Simulation summary

Within HSE06, Mg₄ZrAg₅ in P4/mmm is found to have an average DOS within approximately ±0.2 eV of the Fermi level of 0.400 states/eV per atom.
Within r2SCAN+SOC, the (001) YPdGa surface in Pnma (7.5 Å thick) is found to have an average DOS within approximately ±0.2 eV of the Fermi level of 0.683 states/eV per atom.
the (001) Au₈Cu surface in I4/mmm (3.9 Å thick) was studied in HSE06 (remark: doubtful), where its average DOS within approximately ±0.2 eV of the Fermi level equals 0.298 states/eV per atom.
Within OFR2, MgLa2P2 in P4/mbm is found to have an average DOS within approximately ±0.2 eV of the Fermi level of 0.193 states/eV per atom.
Within HSE12s, the (010) surface of Zr2CoSi2 in C2/m (5.8 Å film) is found to have an average DOS within approximately ±0.2 eV of the Fermi level of 0.615 states/eV per atom.
Within HSE03, a (101) film of NiAu₂Zn₃ (thickness t ≈ 9 Å (ordered-cell indices)) is found to have an average DOS within approximately ±0.2 eV of the Fermi level of 0.268 states/eV per atom.
Within HSE06, Sr₂Ca₄La in P3m1 is found to have an average DOS within approximately ±0.2 eV of the Fermi level of 1.101 states/eV per atom.
Within HSE06, a (110) film of VNi (about 9 Å thick ({100} on the underlying cubic axes), with Pt for the outermost Ni) is found to have an average DOS within approximately ±0.2 eV of the Fermi level of 0.769 states/eV per atom.